With r2SCAN ΔSCF, we obtain for Cd_Ga-Si_Ga in zinc-blende GaP [F4̄3m] (charge 0, atom: P with 1 Si at 2.24 Å, 2 Ga at 2.37 Å and 1 Cd at 2.53 Å, 2.2 Å from the defect) (remark: such values missed their lab check, which had only other elements; one k-point can split like atoms by about 0.3 eV) a change in phosphorus 2p binding energy from its perfect-crystal value of 0.03 eV, an initial-state P 2p binding-energy shift with respect to the pristine crystal of -0.02 eV and a final-state contribution to the P 2p core-level shift relative to the perfect crystal of 0.05 eV.
Calculations on Mn_Si in β-SiC (3C polytype, charge -1, spin 2, about Cs symmetry, nucleus: Si with 4 C at 1.86 to 1.90 Å, 3.07 Å from the atom with the most spin, mean of 4 alike, the higher in isotropic coupling's size of 2 such) with r2SCAN on HSE06 geometries (remark: the isotropic part lacks core polarization) yield an isotropic hyperfine interaction with the ²⁹Si nucleus of -8.53 MHz and an A_dip(²⁹Si) (A∥ = A_iso + 2A_dip) of -0.54 MHz.
Calculations on a Cl atom (bonded to Si of the surface; one of 2 alike) of reacted SiCl4 (split into Cl2Si (on N) and 2 × Cl (on Si)) on adsorbate-free β-Si₃N₄(101̄0) (surface coverage 0.76 nm⁻²) with r2SCAN+rVV10 (remark: other products may be lower) yield a Cl–Si bond length to the surface of 2.04 Å and a vertical distance above the highest heavy atom of the adsorbate-free surface of 2.5 Å.
Calculations on the aqueous cleavage of the Ge-Si bond of GeH3-SiH3 (a cluster model of SiGe) by water (helped by NH3) (3 further explicit waters, etchant at 1 mol/L, direct path with no adduct) with PBE0-D3(BJ)/SMD//B3LYP-D4 (remark: this method missed its lab check; the change with temperature is unreliable; rough, as its top isn't a saddle; ωB97M-V's barriers for Ge and SiGe are far above those from measured etch rates) yield a log₁₀(k_TST/s⁻¹) per bond (80 °C, [etchant] = 1 M) of -10.6.
Calculations on MeOH adsorbed on bare monoclinic ZrO2(001) (non-dissociative adsorption, θ = 0.93 nm⁻²) with r2SCAN+rVV10 (remark: the surface is metastable, as it has a lower form; at best metastable, as a reacted form is lower in r2SCAN+rVV10) yield an E_def,surf of 0.27 eV, a deformation energy of the adsorbate of 0.10 eV, an E_int between the deformed adsorbate and surface of -2.07 eV, a nonlocal dispersion contribution to the adsorption energy of -0.23 eV, a ΔE_ZPE on adsorption of 0.06 eV and a harmonic wavenumber of the highest-frequency adsorbate mode of 3179 cm^-1.
With PBEsol ΔSCF on r2SCAN geometries, we obtain for Cu on Mg's site in MgO [Fm-3m] (charge -1, atom: Mg with 6 O at 2.00 to 2.11 Å, 4.2 Å from the defect) (remark: such values missed their lab check, which had only other elements; the frozen core may make Mg's shifts 10 to 20% too large) a change in magnesium 2p binding energy from its perfect-crystal value of -0.55 eV.
With r2SCAN, we obtain for Hf impurity at the Σ9 (114)[11̄0] symmetric tilt grain boundary in body-centered cubic Mo (solute on the Mo site 1.9 Å away from the interface plane, boundary area of 0.84 nm² per solute atom) (remark: this method missed its lab check) a solute binding energy relative to a substitutional site in bulk Mo, negative if bound of 0.02 eV.
Calculations on an N atom (in C4H12NSi; bonded to 2 C and Si, and to Ti of the surface) of the adsorbed product of the step SiH2(NEt2)2 → SiH2(NEt2)* + NEt2* on bare TiN(100) (coverage 0.86 per nm²) with r2SCAN+rVV10 (remark: the program warned about the relaxation's electronic state; the product may have lower forms) yield an interatomic distance between bonded N and C atoms of 1.48 Å, an interatomic distance between bonded N and Si atoms of 1.75 Å, a N–Ti bond length to the surface of 2.53 Å and a vertical distance above the highest heavy atom of the adsorbate-free surface of 2.4 Å.
Calculations on gaseous Si(SH)2 (name: bis(sulfanyl)silicon) with G0W0@ωB97X-D3(BJ)//ωB97X-D3(BJ) yield a BE of occupied level 7 (levels counted from the highest, degeneracies grouped) of 16.4 eV.
With r2SCAN, we obtain for a Ga atom (bonded to 4 O at 1.83 to 1.85 Å) (the higher in coupling of 2 such) in non-crystalline Ga-Zn oxide of metal composition Ga:Zn = 5:1 (defect-free quenched configuration #6) (remark: such values missed their lab check; a learned potential made the glass; the sign means little, as η is near 1) a ⁷¹Ga quadrupolar coupling constant C_Q of 14.8 MHz and a ηQ of 0.99.
With HISS, we obtain for O_N in Si₂N₂O [Cmc2₁] (overall spin moment 0 μB when the defect charge is -1, 1 μB when it is -2, metastable arrangement when it is -1) (remark: one charge is never the lowest (negative U); this method missed its lab check) an ε(-1/-2) − Ev of 6.64 eV and an Ec − ε(-1/-2) of 0.79 eV.
With rev-vdW-DF2, we obtain for Ru(acac)2 adsorbed on Al-terminated RuAl(100) precovered with 13.6 O per nm² (1.61 nm² cell, acac: acetylacetonate) (remark: the surface itself rearranges; the layer rearranges into a lower form than its reference; an adsorbed state may be short-lived; the layer has a lower arrangement that the search missed; the search may have missed a lower arrangement of the layer; may include a further rebuilding of the surface) a total net Bader charge summed over the adsorbate atoms of -0.24 e, a change in surface work function after adsorption of -1.40 eV and a highest adsorbate normal-mode frequency (harmonic approximation) of 3091 cm^-1.
With PW6B95-D3(BJ)//ωB97X-D3(BJ), we obtain for the homogeneous gas-phase protolytic reaction between Hf(CH₃O)₃I and HI producing Hf(CH₃O)₂I₂ and CH₃OH (remark: the same calculation in ωB97M-V missed its lab check on transition metals' reaction enthalpies) a ΔH_rxn at 298 K of -11.1 kJ/mol.
Calculations on a C atom (bonded to 3 H and Si; one of 2 alike) of intact adsorbed SiMe2(NMe2)2 on bare, unpassivated (110) InP (surface coverage 0.68 nm⁻²) with r2SCAN+rVV10 yield an interatomic distance between bonded C and H atoms of 1.09 Å, an interatomic distance between bonded C and Si atoms of 1.86 Å and a vertical distance above the highest heavy atom of the adsorbate-free surface of 3.4 Å.
With PBE0-D3(BJ)//ωB97X-D3(BJ), we obtain for the gas-phase reaction Si(OCH3)3(CH2CH2CH3) + cyclo[NHSiH2NHSiH2] → Si(OCH3)2(CH2CH2CH3)(NHSiH2NHSiH2OCH3) (second reactant: a molecular model of a silazane ring of two Si; surface modeled: silicon nitride) (remark: not checked against measurements; a structure keeps a stray imaginary mode; a lower saddle may exist) a TS enthalpy at 298 K relative to separated reactants (singlet pathway, step 2 of 2) of 8.8 kJ/mol.
Calculations on a cluster of 2 Fe atoms on adsorbate-free Si(100) in the p(2×2) buckled-dimer reconstruction (most stable 3D or vertical isomer) with r2SCAN+rVV10 (remark: an atom lies within the surface) yield a shortest Fe-Fe distance in the cluster of 2.36 Å, a closest contact with a surface Si atom of 2.26 Å, a Bader net charge on the supported cluster (positive = electron-deficient) of 0.55 e, a net Hirshfeld spin moment of the cluster of 5.0 Bohr magnetons and an E_adh, frozen free-cluster reference (positive = bound) of 5.50 eV.
With r2SCAN on r2SCAN+rVV10 geometries, we obtain for a C atom (bonded to 3 C and Al; one of 3 alike) of intact adsorbed Al(tBu)3 on silanol-terminated SiO₂ (α-cristobalite, (101) face) with 4.9 single ≡Si–OH sites per nm² (surface coverage 0.61 nm⁻²) a ground-state Bader charge of C of -0.51 e, a final-state Bader charge of C, including the core-hole charge of -1.20 e, an adsorbate's uptake of Bader electrons in response to core ionisation (overstates the charge transfer) of 0.06 and a spread of the C 1s initial-state shifts across like atoms (highest minus lowest) of 0.17 eV.
Calculations on gallium impurity atoms dissolved in HfN [Fm3̄m] (chemical-potential range limited by precipitation of the pure elements or by vacancies forming spontaneously, without other compounds as competing phases) with optB86b-vdW on r2SCAN geometries (remark: not checked against measurements; this route is in doubt) yield an equilibrium activation energy for diffusion by the interstitial mechanism, relative to its most stable site (Hf-rich limit) of 8.48 eV and an equilibrium activation energy for diffusion by the interstitial mechanism, relative to its most stable site (N-rich limit) of 9.52 eV.
Calculations on an O atom (of a hydroxyl; neighbours Zn at 1.97 Å (which has 5 O), Zn at 2.05 Å (5 O), Zn at 2.09 Å (5 O); H at 0.969 Å; 0.97 Å from the defect) at interstitial H (charge +1; as a hydroxyl; nearest metals Zn at 2.4 Å, Zn at 2.5 Å, Zn at 2.5 Å, Zn at 2.6 Å and Zn at 2.6 Å) in amorphous In-Zn oxide (In:Zn = 1:5) (1 eV broadening, energy scale calibrated to ZnO's measured peak) with r2SCAN with a full core hole (remark: such values missed their lab check; a learned potential made the glass; includes a lasting rearrangement of the glass) yield a X-ray absorption onset E_onset at the O K edge (0.25 Mb criterion) of 533.40 eV, a center of mass of the O K-edge XAS spectrum between 528 and 548 eV of 539.63 eV and an oxygen K-shell absorption peak energy Ep (only peak) of 538.7 eV.
With r2SCAN+rVV10, we obtain for the etch step (*Ge)2(*GeH)GeH + H2O(g) + H2O(g) → (*Ge)2GeH(OH) + *GeH2 + H2O(g) (H2O breaking the Ge-Ge dimer bond, with a second H2O as the proton's relay) on hydrogen-passivated Ge(100)-2×1 surface with one hydrogen atom on each dimer atom (1.28 nm² slab model) (remark: not checked against measurements) an energy change on co-adsorbing the two unreacted molecules (negative means bound) of -0.68 eV.
Calculations on interstitial H near the interfaces of ZrO₂ on an interfacial SiO₂ layer on Si(001) (1.3 Å into the amorphous SiO2 from interface 1, the upper (001) face of Si against SiO2, bonded to 1 O at charge +1, bonded to 1 Si at charge -1) with r2SCAN (remark: one site in one model; its rebonding leaves an atom further out short of a bond; the same calculation in HSE06 missed its lab check) yield a thermodynamic charge-state transition energy (+1/0) from the top of the silicon valence band of 0.17 eV.
Calculations on the reaction Al(CH3)3F* → Al(CH3)3* + F* on Al-terminated Al3Ta(110) precovered with 8.6 C per nm² (1.4 nm² cell) with rev-vdW-DF2 (remark: this method missed its lab check on clean surfaces' barriers; the surface itself rearranges; the layer rearranges into a lower form than its reference; the layer has a lower arrangement that the search missed; counts from the reactant's rearranged layer; may include a further rebuilding of the surface; further bonds break past the saddle) yield an energy barrier for the surface reaction from the adsorbed initial state of 0.99 eV.
Calculations on subsurface interstitial Cl under the Al/Co-terminated CoAl(110) surface (1.5 Cl atoms/nm², most stable site 2.15 to 4.3 Å deep) with rev-vdW-DF2 (remark: magnetic, but relaxed without spin) yield a z(Cl) − z(top atoms of clean surface) of -3.00 Å, a shortest d(Cl–Co) of 2.01 Å, a shortest d(Cl–Al) of 2.15 Å and a Bader effective charge of Cl of -1.19 e.
Calculations on an O atom (bonded to 3 In; 2.68 Å from the defect) at interstitial H (charge -1; as a hydroxyl; nearest metals In at 2.5 Å, In at 2.6 Å, In at 2.6 Å, In at 2.8 Å and In at 2.9 Å) in non-crystalline In-Zn oxide of metal composition In:Zn = 5:1 with HSE06 on r2SCAN geometries (remark: such values missed their lab check; a learned potential made the glass; it may ionize in a larger cell; metals trap two of the electrons, and in HSE06 such forms are almost never as stable as charge +1) yield a ¹⁷O quadrupole coupling constant (C_Q) of 5.66 MHz.
With B2GP-PLYP-D3(BJ)//ωB97X-D3(BJ), we obtain for the gas-phase dissociative ionization e⁻ + Mg(NEtMe)2 → Mg(NEtMe)⁺ (rearranged) + NEtMe + 2 e⁻ (remark: not checked against measurements) a thermochemical threshold at 0 K of 9.61 eV.
Calculations on an O atom (bonded to 1 In, 1 Ga and 2 Zn; 2.83 Å from the defect) at an O vacancy with one H 3.6 Å away (charge -1; as H on metal; the missing O was bonded to 3 In and 1 Ga; the metals nearest to the vacant site are Zn at 1.5 Å, Ga at 1.6 Å, In at 2.5 Å, Zn at 2.8 Å and Zn at 3.5 Å) in amorphous oxide with a metal composition of In:Ga:Zn = 3:1:2 with r2SCAN (remark: not checked against measurements; a learned potential made the glass; it may ionize in a larger cell; metals trap two of the electrons, and in HSE06 such forms are almost never as stable as charge +1; without the cell's charged background, about 0.2 eV higher per unit of positive charge; with the core hole its sign may differ) yield an O 1s BE shift (initial state only) vs. mean O BE of the defect-free film of 0.49 eV and an O 1s binding energy shift in the initial-state approximation, relative to the same atom without the defect of -0.30 eV.
Calculations on Zr on Ti's site in rutile TiO2 [P42/mnm] with DD-RSH-CAM (remark: this charge state isn't settled) yield a Δr(Zr) from the lattice site, q = +2 of 0.11 Å.
With r2SCAN, we obtain for an extra In atom in amorphous NbN (relaxed from the largest voids, mean over sites) (remark: a learned potential made the glass) a QB(In), relaxed site of 0.19 e, a Bader volume of In at its equilibrium site of 19.4 Å^3, an atomic magnetic moment of In at a local energy minimum of 0 Bohr magnetons and a shortest In–X distance (X = any atom), relaxed geometry of 2.32 Å.
With ωB97M-V/SMD//B3LYP-D4, we obtain for the third intermediate in the aqueous oxidation of the Ge-Si bond of GeH(OH)2-SiH3 (a cluster model of SiGe) by H2O2 with F⁻ (3 further explicit waters, etchant at 1 mol/L, its parts already together, multistep oxidation; at this point: with the bond broken and nothing in its place) an IAO net charge q(Ge) of the central atom of 0.45 e and an IAO charge on the leaving Si of 1.07 e.
Calculations on a t-Hf₀.₅Zr₀.₅O₂ (100) slab in vacuum (P42/nmc, 8 cation layers) (indices in the a, b, c = 3.6, 3.6, 5.2 Å setting, Hf/Zr alternating plane by plane, after adsorption of 1 HF per side per 37 Å² cell) with one-shot HSE06 on r2SCAN+rVV10 orbitals and geometries (remark: not checked against measurements; it may have no barrier to the lower form; sensitive to the arrangement of H; only metastable; the k-mesh can miss a band edge) yield an ionisation energy I (mean of top and bottom faces) of 8.29 eV, a mean electron affinity of the two faces of 2.44 eV and a calculated band-gap energy (counting any surface states) of 5.85 eV.
Calculations on gaseous TiCp2Me2 (name: bis(cyclopentadienyl)dimethyltitanium) with binary-encounter-Bethe (BEB) theory on G0W0 levels//ωB97X-D3(BJ) (remark: not checked against measurements) yield a 10 eV total electron ionisation (EI) cross-section of 1.13 Å², a 12 eV total electron ionisation (EI) cross-section of 3.05 Å², a 15 eV total electron ionisation (EI) cross-section of 7.19 Å², a 20 eV total electron ionisation (EI) cross-section of 14.9 Å², a 30 eV total electron ionisation (EI) cross-section of 25.9 Å² and a 50 eV total electron ionisation (EI) cross-section of 34.3 Å².
With r2SCAN+rVV10, we obtain for the band of the Si-H stretch of SiH3 bonded to Si (the lower in wavenumber of 2 such; one mode per cell) at the reacting site after the step Si2H6(g) → Si2H5* + H* (at the two atoms of one dimer (bare Si and bare Si)) on clean Si₀.₅Ge₀.₅(001)-2×1 (A_cell = 2.5 nm²) (remark: not checked against measurements; the product may have lower forms) an IR intensity per cell with the field normal to the surface of 13 km/mol.